Calculated properties

FeIrNiGa (No. 216) was studied in HSE06 hybrid DFT, where its electronic DOS in a window of about ±0.2 eV centered on the Fermi energy equals 0.500 states/eV per atom, its spin polarization around the Fermi energy equals -52.43 % and its maximum site-projected spin moment equals 3.632 μB.
Ti4C3O (No. 166) was studied in DFT-LDA, where its electronic DOS in a window of about ±0.2 eV centered on the Fermi energy equals 0.372 states/eV per atom.
ZnAsP (No. 5) was studied in DFT (PBEsol) (remark: doubtful), where its electronic DOS in a window of about ±0.2 eV centered on the Fermi energy equals 0.222 states/eV per atom.
Within r2SCAN meta-GGA, SrCaFeSnO6 (F-43m) is found to have a formation enthalpy of -2.29 eV/atom.
chalcopyrite ZnSiAs2 (No. 122) (ε_biax = -1.2% in the (110) plane) was studied in HSE06 hybrid DFT, where its computed energy gap equals 1.69 eV. Measurements on unstrained ZnSiAs2 (chalcopyrite, I-42d) find a band gap of 1.7 eV (298 K).
Within HSE06 hybrid DFT, orthorhombic In2W3O12 (ε_biax = +3% in the (001) plane) is found to have a computed minimum direct band gap of 6.005 eV, an energy difference ΔE with respect to the unstrained lattice of 8.210 meV per atom and an average in-plane stress (σxx + σyy)/2 (tensile > 0) of 2.470 GPa.
Within r2SCAN meta-GGA, Sc2GaAlN4 (I-4) (+1.5% uniaxial strain along [110]) is found to have a length of lattice vector c of 9.033 angstrom, a ρ of 3.991 g/cm³, a nearest-neighbor distance averaged over all atoms of 1.964 angstrom, a shortest Ga–X distance (X in the first shell) of 1.975 angstrom, a longest Ga bond length in the first coordination shell of 1.978 angstrom and an average transverse strain of -0.598 %.
Within HSE06 hybrid DFT, ordered Si0.5Ge2.5N4 (No. 6) (shear strain of +1.8% between the [001] and [010] directions) (remark: doubtful: two programs disagree under PBEsol) is found to have a direction-averaged hole mass mh (harmonic mean) of 7.272 m0.